Computed values

Compound, Space group, Case, Theory, Elastic Debye temperature [K], measured
tetragonal ZrPt3, I4/mmm, at the lattice parameters of ZrAl3, r2SCAN, 270.8, -
orthorhombic cadmium telluride (CdTe), Pnma, -, rev-vdW-DF2, 128.7, "CdTe (F-43m): Debye temperature = 160 K (calorimetric, limit T to 0 K)"